DFT results

compound; space group; case; theory; calculated band gap [eV]
RuW₂Se₄; P1̄; (0 0 1)-oriented surface, 13.4 Å slab; r²SCAN; 0.52
Zn₁₂Ru₃Fe; Amm2; -; HSE06; 0.00